crystal	symmetry	case	theory	remark	result
Al3V	I4/mmm	vacancy–carbon complex (Vac_V–C_i), tetragonal D0_22-ordered, space group I4/mmm (No. 139)	r²SCAN	not checked against measurements; probably only metastable against splitting into two defects	relative formation energy of C (most stable site = 0) under extreme Al-rich conditions, at which a native defect forms at no energy cost 0.47 eV; relative formation energy of C (most stable site = 0) under extreme V-rich conditions, at which a native defect forms at no energy cost 2.87 eV; ΔEf relative to the most stable C site (midpoint chemical potentials) 1.67 eV
TiSi2	Cmcm	interstitial C	RPBE	not checked against measurements	relative formation energy of C (most stable site = 0) under extreme Si-rich conditions, at which a native defect forms at no energy cost 0.52 eV
Al2Ti	Cmmm	rearranged defect originating from C_Al, initially on the 2b Al site, a < b	r²SCAN	not checked against measurements; a host atom left its site as it relaxed	relative formation energy of C (most stable site = 0) under extreme Al-rich conditions, at which a native defect forms at no energy cost 2.02 eV; relative formation energy of C (most stable site = 0) under extreme Ti-rich conditions, at which a native defect forms at no energy cost 1.25 eV; ΔEf relative to the most stable C site (midpoint chemical potentials) 1.63 eV